DFT results

At the r²SCAN level, tetragonal Al3GaZn4La2 (P-4m2, no. 115) shows an average volume of lanthanum atoms by Bader partitioning of 23.2 Å^3, an average volume of zinc atoms by Bader partitioning of 21.8 Å^3, an average volume of gallium atoms by Bader partitioning of 20.4 Å^3 and an average volume of aluminum atoms by Bader partitioning of 14.8 Å^3.